| Compound | Case | Method | Remark | Result |
|---|---|---|---|---|
| isolated neutral Fe–Tc diatomic system | lowest electronic state obtained, classical binary collision, repulsive part of the potential only, energy in the centre-of-mass frame | scalar-relativistic PBE0 | not checked against measurements | momentum-transfer cross section at 100 eV 3.55 Å²; momentum-transfer cross section at 300 eV 2.33 Å²; momentum-transfer cross section at 1000 eV 1.35 Å²; momentum-transfer cross section at 3000 eV 0.722 Å² |
| isolated neutral F–Ar diatomic system | lowest electronic state obtained, classical binary collision, repulsive part of the potential only, energy in the centre-of-mass frame | scalar-relativistic PBE0 | not checked against measurements | momentum-transfer cross section at 100 eV 2.16 Å²; momentum-transfer cross section at 300 eV 1.26 Å²; momentum-transfer cross section at 1000 eV 0.575 Å²; momentum-transfer cross section at 3000 eV 0.228 Å² |
| isolated neutral Fe–Sn diatomic system | lowest electronic state obtained, classical binary collision, repulsive part of the potential only, energy in the centre-of-mass frame | scalar-relativistic CCSD(T) | not checked against measurements; less sure, as one determinant describes the pair poorly | momentum-transfer cross section at 100 eV 4.46 Å²; momentum-transfer cross section at 300 eV 2.77 Å² |
| isolated neutral Si–Se diatomic system | lowest electronic state obtained, classical binary collision, repulsive part of the potential only, energy in the centre-of-mass frame | scalar-relativistic Hartree-Fock | not checked against measurements | momentum-transfer cross section at 100 eV 3.50 Å²; momentum-transfer cross section at 300 eV 1.98 Å²; momentum-transfer cross section at 1000 eV 0.995 Å²; momentum-transfer cross section at 3000 eV 0.459 Å² |
| an isolated pair of neutral Al and Hf atoms | lowest electronic state found, classical scattering by the repulsive part of the potential, by centre-of-mass energy | scalar-relativistic MP2 | not checked against measurements; less sure, as one determinant describes the pair poorly | momentum-transfer cross section at 100 eV 3.90 Å²; momentum-transfer cross section at 300 eV 2.32 Å²; momentum-transfer cross section at 1000 eV 1.18 Å²; momentum-transfer cross section at 3000 eV 0.595 Å² |
| isolated neutral Co–Pb diatomic system | lowest electronic state obtained, classical binary collision, repulsive part of the potential only, energy in the centre-of-mass frame | scalar-relativistic ωB97M-V | not checked against measurements | momentum-transfer cross section at 100 eV 4.76 Å²; momentum-transfer cross section at 300 eV 3.02 Å²; momentum-transfer cross section at 1000 eV 1.68 Å²; momentum-transfer cross section at 3000 eV 0.931 Å² |
| isolated neutral Ta–W diatomic system | lowest electronic state obtained, classical binary collision, repulsive part of the potential only, energy in the centre-of-mass frame | scalar-relativistic ωB97M-V | not checked against measurements | momentum-transfer cross section at 100 eV 4.91 Å²; momentum-transfer cross section at 300 eV 3.40 Å²; momentum-transfer cross section at 1000 eV 2.10 Å²; momentum-transfer cross section at 3000 eV 1.25 Å² |
| isolated neutral Be–Sb diatomic system | lowest electronic state obtained, classical binary collision, repulsive part of the potential only, energy in the centre-of-mass frame | scalar-relativistic MP2 | not checked against measurements | momentum-transfer cross section at 100 eV 2.52 Å²; momentum-transfer cross section at 300 eV 1.37 Å²; momentum-transfer cross section at 1000 eV 0.604 Å²; momentum-transfer cross section at 3000 eV 0.248 Å² |
| isolated neutral Be–Na diatomic system | lowest electronic state obtained, classical binary collision, repulsive part of the potential only, energy in the centre-of-mass frame | scalar-relativistic Hartree-Fock | not checked against measurements | momentum-transfer cross section at 100 eV 1.36 Å²; momentum-transfer cross section at 300 eV 0.662 Å²; momentum-transfer cross section at 1000 eV 0.222 Å²; momentum-transfer cross section at 3000 eV 0.0695 Å² |
| isolated neutral Cl–Pt diatomic system | lowest electronic state obtained, classical binary collision, repulsive part of the potential only, energy in the centre-of-mass frame | scalar-relativistic CCSD(T) | not checked against measurements | momentum-transfer cross section at 100 eV 4.06 Å²; momentum-transfer cross section at 300 eV 2.61 Å²; momentum-transfer cross section at 1000 eV 1.43 Å² |
| isolated neutral In–La diatomic system | lowest electronic state obtained, classical binary collision, repulsive part of the potential only, energy in the centre-of-mass frame | scalar-relativistic PBE0 | not checked against measurements | momentum-transfer cross section at 100 eV 5.86 Å²; momentum-transfer cross section at 300 eV 3.67 Å²; momentum-transfer cross section at 1000 eV 2.08 Å²; momentum-transfer cross section at 3000 eV 1.12 Å² |
| an isolated pair of neutral Se and Rh atoms | lowest electronic state found, classical scattering by the repulsive part of the potential, by centre-of-mass energy | scalar-relativistic MP2 | not checked against measurements; far from CCSD(T), as second order isn't enough | momentum-transfer cross section at 100 eV 4.38 Å²; momentum-transfer cross section at 300 eV 2.89 Å²; momentum-transfer cross section at 1000 eV 1.59 Å²; momentum-transfer cross section at 3000 eV 0.837 Å² |
| isolated neutral Cl–Ba diatomic system | lowest electronic state obtained, classical binary collision, repulsive part of the potential only, energy in the centre-of-mass frame | scalar-relativistic LDA | not checked against measurements | momentum-transfer cross section at 100 eV 4.83 Å²; momentum-transfer cross section at 300 eV 2.86 Å²; momentum-transfer cross section at 1000 eV 1.40 Å²; momentum-transfer cross section at 3000 eV 0.677 Å² |
| an isolated pair of neutral Mn and Ru atoms | lowest electronic state found, classical scattering by the repulsive part of the potential, by centre-of-mass energy | scalar-relativistic LDA | not checked against measurements | momentum-transfer cross section at 100 eV 3.53 Å²; momentum-transfer cross section at 300 eV 2.33 Å²; momentum-transfer cross section at 1000 eV 1.35 Å²; momentum-transfer cross section at 3000 eV 0.717 Å² |
| isolated neutral C–S diatomic system | lowest electronic state obtained, classical binary collision, repulsive part of the potential only, energy in the centre-of-mass frame | scalar-relativistic CCSD(T) | not checked against measurements | momentum-transfer cross section at 100 eV 1.97 Å²; momentum-transfer cross section at 300 eV 1.01 Å²; momentum-transfer cross section at 1000 eV 0.407 Å² |
| isolated neutral Rh–Sb diatomic system | lowest electronic state obtained, classical binary collision, repulsive part of the potential only, energy in the centre-of-mass frame | scalar-relativistic r²SCAN | not checked against measurements | momentum-transfer cross section at 100 eV 5.31 Å²; momentum-transfer cross section at 300 eV 3.47 Å²; momentum-transfer cross section at 1000 eV 1.94 Å²; momentum-transfer cross section at 3000 eV 1.06 Å² |
| isolated neutral In–Hg diatomic system | lowest electronic state obtained, classical binary collision, repulsive part of the potential only, energy in the centre-of-mass frame | scalar-relativistic CCSD(T) | not checked against measurements | momentum-transfer cross section at 100 eV 5.88 Å²; momentum-transfer cross section at 300 eV 3.86 Å² |
| isolated neutral Ne–Cs diatomic system | lowest electronic state obtained, classical binary collision, repulsive part of the potential only, energy in the centre-of-mass frame | scalar-relativistic MP2 | not checked against measurements; the basis may hold a barely bound electron too tightly | momentum-transfer cross section at 3000 eV 0.498 Å² |
| isolated neutral H–K diatomic system | lowest electronic state obtained, classical binary collision, repulsive part of the potential only, energy in the centre-of-mass frame | scalar-relativistic r²SCAN | not checked against measurements | momentum-transfer cross section at 100 eV 0.832 Å²; momentum-transfer cross section at 300 eV 0.344 Å²; momentum-transfer cross section at 1000 eV 0.0967 Å²; momentum-transfer cross section at 3000 eV 0.0251 Å² |
| isolated neutral Cu–Ru diatomic system | lowest electronic state obtained, classical binary collision, repulsive part of the potential only, energy in the centre-of-mass frame | scalar-relativistic r²SCAN | not checked against measurements | momentum-transfer cross section at 100 eV 3.91 Å²; momentum-transfer cross section at 300 eV 2.49 Å²; momentum-transfer cross section at 1000 eV 1.40 Å²; momentum-transfer cross section at 3000 eV 0.765 Å² |
| isolated neutral C–Ba diatomic system | lowest electronic state obtained, classical binary collision, repulsive part of the potential only, energy in the centre-of-mass frame | scalar-relativistic MP2 | not checked against measurements | momentum-transfer cross section at 100 eV 3.04 Å²; momentum-transfer cross section at 300 eV 1.74 Å²; momentum-transfer cross section at 1000 eV 0.810 Å²; momentum-transfer cross section at 3000 eV 0.353 Å² |
| isolated neutral Mg–Re diatomic system | lowest electronic state obtained, classical binary collision, repulsive part of the potential only, energy in the centre-of-mass frame | scalar-relativistic CCSD(T) | not checked against measurements; less sure, as one determinant describes the pair poorly | momentum-transfer cross section at 100 eV 3.83 Å² |
| an isolated pair of neutral O and Na atoms | lowest electronic state found, classical scattering by the repulsive part of the potential, by centre-of-mass energy | scalar-relativistic PBE0 | not checked against measurements | momentum-transfer cross section at 100 eV 1.66 Å²; momentum-transfer cross section at 300 eV 0.867 Å²; momentum-transfer cross section at 1000 eV 0.379 Å²; momentum-transfer cross section at 3000 eV 0.140 Å² |
| an isolated pair of neutral Se and Kr atoms | lowest electronic state found, classical scattering by the repulsive part of the potential, by centre-of-mass energy | scalar-relativistic MP2 | not checked against measurements | momentum-transfer cross section at 100 eV 4.52 Å²; momentum-transfer cross section at 300 eV 2.73 Å²; momentum-transfer cross section at 1000 eV 1.45 Å² |
| isolated neutral Ni–I diatomic system | lowest electronic state obtained, classical binary collision, repulsive part of the potential only, energy in the centre-of-mass frame | scalar-relativistic CCSD(T) | not checked against measurements | momentum-transfer cross section at 100 eV 4.32 Å² |
| isolated neutral Pd–Ag diatomic system | lowest electronic state obtained, classical binary collision, repulsive part of the potential only, energy in the centre-of-mass frame | scalar-relativistic MP2 | not checked against measurements; less sure, as one determinant describes the pair poorly | momentum-transfer cross section at 100 eV 5.11 Å² |
| an isolated pair of neutral C and Cs atoms | lowest electronic state found, classical scattering by the repulsive part of the potential, by centre-of-mass energy | scalar-relativistic LDA | not checked against measurements | momentum-transfer cross section at 100 eV 3.10 Å²; momentum-transfer cross section at 300 eV 1.73 Å²; momentum-transfer cross section at 1000 eV 0.807 Å²; momentum-transfer cross section at 3000 eV 0.349 Å² |
| isolated neutral I–Lu diatomic system | lowest electronic state obtained, classical binary collision, repulsive part of the potential only, energy in the centre-of-mass frame | scalar-relativistic r²SCAN | not checked against measurements | momentum-transfer cross section at 100 eV 5.82 Å²; momentum-transfer cross section at 300 eV 3.67 Å²; momentum-transfer cross section at 1000 eV 2.06 Å²; momentum-transfer cross section at 3000 eV 1.16 Å² |
| isolated neutral B–O diatomic system | lowest electronic state obtained, classical binary collision, repulsive part of the potential only, energy in the centre-of-mass frame | scalar-relativistic CCSD(T) | not checked against measurements | momentum-transfer cross section at 100 eV 1.14 Å²; momentum-transfer cross section at 300 eV 0.564 Å²; momentum-transfer cross section at 1000 eV 0.195 Å²; momentum-transfer cross section at 3000 eV 0.0629 Å² |
| isolated neutral N–Mg diatomic system | lowest electronic state obtained, classical binary collision, repulsive part of the potential only, energy in the centre-of-mass frame | scalar-relativistic PBE0 | not checked against measurements | momentum-transfer cross section at 100 eV 1.74 Å²; momentum-transfer cross section at 300 eV 0.877 Å²; momentum-transfer cross section at 1000 eV 0.372 Å²; momentum-transfer cross section at 3000 eV 0.135 Å² |
| isolated neutral Rb–Zr diatomic system | lowest electronic state obtained, classical binary collision, repulsive part of the potential only, energy in the centre-of-mass frame | scalar-relativistic r²SCAN | not checked against measurements | momentum-transfer cross section at 100 eV 5.11 Å²; momentum-transfer cross section at 300 eV 3.10 Å²; momentum-transfer cross section at 1000 eV 1.61 Å²; momentum-transfer cross section at 3000 eV 0.838 Å² |
| isolated neutral K–Rh diatomic system | lowest electronic state obtained, classical binary collision, repulsive part of the potential only, energy in the centre-of-mass frame | scalar-relativistic r²SCAN | not checked against measurements | momentum-transfer cross section at 100 eV 3.80 Å²; momentum-transfer cross section at 300 eV 2.39 Å²; momentum-transfer cross section at 1000 eV 1.31 Å²; momentum-transfer cross section at 3000 eV 0.647 Å² |